MnSe2O5 (C2/c), (001) surface, 12.7 Å film
functional: HISS
conduction band minimum below the vacuum level: 2.39 eV

Ni2AgAl3 (P3m1), neutral Ni-on-Ag antisite, 24-atom cell
functional: r2SCAN meta-GGA
mean outward relaxation of the nearest neighbours around the defect: -0.057 Å
largest displacement magnitude among host-lattice atoms: 0.149 Å

RbK₂OsO₄ (I-4m2)
functional: DFT (PBEsol)
remark: without LO-TO splitting
highest-frequency Γ mode without LO–TO splitting: 831 cm⁻¹

HfTiRh6 (P4/mmm), neutral Hf vacancy, 32-atom cell
functional: r2SCAN meta-GGA
N(E) within ~0.4 eV of E_F: 0.915 states/eV per atom

La₂Ag₃Cu₂ (C2/m)
functional: DFT-LDA
N(E) within ~0.4 eV of E_F: 0.634 states/eV per atom

Y2HfGa2 (P4/mbm), (100) surface, 18.2 Å film
functional: DFT-LDA
remark: doubtful: it includes the strain energy of another functional's geometry
E_surf: 1.76 J m⁻²

TiCo₃(0001) slab (R-3m), 6.1 Å thin film
functional: PET-OMat-S (machine-learned potential)
E_surf: 2.22 J m⁻²

Ag₂TeI₆, two-dimensional crystal
functional: PBEsol+D3
ionization energy: 5.62 eV